First-principles data

When the gas-phase silylation reaction MoCl5 + SiHCl3 → Mo(SiCl3)Cl4 + HCl is calculated with ωB97X-D3(BJ), the ΔrS(298 K, 1 bar) is -27.1 J/(mol K) and the ZPE contribution to the enthalpy of reaction is -5.7 kJ/mol. We ran rev-vdW-DF2 on r²SCAN+rVV10 geometries on the reaction Ta-N + H2O → Ta-OH + H-N of one molecule with one Ta-N bond in non-crystalline Ta3N5 (one 1.93 Å bond screened for low saddle-point and product energies, nearest neighbours 6 N for the attacked Ta and 2 Ta for the leaving N, whose bond angle is 145°) (remark: the same calculation in r2SCAN+rVV10 missed its lab check on reaction energies; a learned potential made the glass; other bonds change too; the search is unsure in glasses with a metal; the attacked bond doesn't fully break) and found that its reaction energy relative to the gas-phase molecule and the pristine glass (negative = exothermic) is -1.30 eV. When an O atom (bonded to 2 Ga and 1 Zn at 1.88 to 2.00 Å) in low-density non-crystalline InGaZnO4 (mass density 5.24 g/cm³) (defect-free, melt-quenched sample 3) is calculated with DFT (r2SCAN) (remark: such values missed their lab check; a learned potential made the glass), the oxygen-17 quadrupolar coupling C_Q is 5.35 MHz and the electric-field-gradient (EFG) asymmetry η is 0.10. We ran transition-state theory on rev-vdW-DF2//r²SCAN+rVV10 on the reaction Si3H8(g) → Si2H5* + SiH3* (dissociative adsorption) at two bonded surface atoms (bare Ge and bare Ge) on otherwise hydrogen-terminated Ge(110) surface (surface supercell of 1.36 nm²) (remark: r2SCAN+rVV10 missed its lab check on barriers) and found that its log10 of the reaction rate per free site in s⁻¹ from the gas at 1 Torr and 300 °C is -4.1, its log10 of the reaction rate per free site in s⁻¹ from the gas at 1 Torr and 400 °C is -3.5, its log10 of the reaction rate per free site in s⁻¹ from the gas at 1 Torr and 500 °C is -3.0, its log10 k (s⁻¹) for barrier crossing from the adsorbed state, 300 °C is 4.1, its log10 k (s⁻¹) for barrier crossing from the adsorbed state, 400 °C is 5.2 and its log10 k (s⁻¹) for barrier crossing from the adsorbed state, 500 °C is 6.1.